Simulation summary

Mo(PF3)6 on H-precovered Mo(110) (4.6 H/nm²), 1.75 nm² cell; rev-vdW-DF2 (remark: a ligand is bound by another atom than usual); shortest adsorbate-to-substrate P–Mo bond distance: 2.30 Å; maximum Mo–P bond distance in the adsorbate: 2.38 Å; maximum F–P bond distance in the adsorbate: 1.68 Å; Mo–F bond distance in the adsorbate: 2.40 Å